First-principles data

Compound  Symmetry  Method  CBM effective mass [m_e]
La2AlSbTe6  Cm  r2SCAN+D3(BJ)  0.28